Task: estimate the hybrid DFT (HSE06) result for wurtzite beryllium oxide [P63mc] (-3.6% uniaxial strain along [1-100]).
Answer: a 2.623 Å, cell length c 4.381 Å, density 3.110 g/cc, nearest-neighbor distance averaged over all atoms 1.612 Å, shortest Be–neighbor distance in the first coordination shell 1.612 Å and longest Be bond length in the first coordination shell 1.648 Å
In experiments on unstrained BeO (alpha, hexagonal, P63mc), the density is 3 g/cm³. In experiments on unstrained BeO (wurtzite, P63mc), a = 2.7, c = 4.38 Å.

Task: estimate the DFT (r2SCAN) result for monoclinic Ca2Fe2Pb2C [C2/m].
Answer: a 11.37 Å, unit-cell parameter b 4.223 Å, cell length c 7.458 Å, density 7.207 g/cc, nearest-neighbor distance averaged over all atoms 2.261 Å and conventional unit-cell parameter β 127.3 degrees

Q: What does r²SCAN+D3(BJ) give for triclinic P8Se11S [P1]?
A: The a is 4.419 Å, the unit-cell parameter b is 9.885 Å, the cell length c is 11.39 Å, the density is 3.832 g/cc and the nearest-neighbor distance averaged over all atoms is 2.258 Å.

Q: What does DFT (r2SCAN) give for A15 tungsten (-1% uniaxial strain along [111])?
A: The a is 5.055 Å, the density is 18.91 g/cc, the nearest-neighbor distance averaged over all atoms is 2.599 Å, the shortest W–neighbor distance in the first coordination shell is 2.528 Å, the longest W bond length in the first coordination shell is 3.106 Å and the average transverse strain is 0.351 %.
Experimentally, unstrained W (β (A15, Cr3Si type), Pm-3n) has a density of 19.1 g/cm³ (pycnometric). Experimentally, unstrained W (β, A15, Pm-3n) has a = 5.049 Å (293 K).

Task: estimate the rVV10 result for orthorhombic RbTaH6 [Cmme] (at 2.5 GPa).
Answer: a 6.493 Å, unit-cell parameter b 8.014 Å, cell length c 6.854 Å, density 5.074 g/cc, nearest-neighbor distance averaged over all atoms 1.992 Å and average first-shell bond length around the H site 2.037 Å

Task: estimate the DFT-PBEsol result for FePt6Ni [P4/mmm].
Answer: a 3.840 Å, cell length c 7.655 Å, density 18.90 g/cc, nearest-neighbor distance averaged over all atoms 2.709 Å, shortest Fe–neighbor distance in the first coordination shell 2.708 Å and longest Fe bond length in the first coordination shell 2.715 Å

Q: What does DFT (r2SCAN) give for monoclinic Hf3ZrPd4Ge4 [Cm]?
A: The a is 15.21 Å, the unit-cell parameter b is 4.275 Å, the cell length c is 7.401 Å, the density is 10.61 g/cc, the nearest-neighbor distance averaged over all atoms is 2.613 Å and the conventional unit-cell parameter β is 119.1 degrees.

Q: What does DFT (r2SCAN) give for monoclinic RuInO4 [P21/c]?
A: The a is 5.685 Å, the unit-cell parameter b is 4.758 Å, the cell length c is 5.603 Å, the density is 6.551 g/cc, the nearest-neighbor distance averaged over all atoms is 1.964 Å and the conventional unit-cell parameter β is 110.6 degrees.